ωB97X-D3(BJ) gives gas-phase SiH2Cl2 activation by NiCl2 through oxidative addition to yield Ni(SiH2Cl)Cl3 a Hirshfeld charge on the Ni in the first reactant of 0.41 e, a Si-Cl distance (reacting bond in the second reactant) of 2.04 Å, a Si-Cl Mayer bond order (reacting bond in the second reactant) of 1.18 and a Hirshfeld charge on the Si in the second reactant of 0.35 e.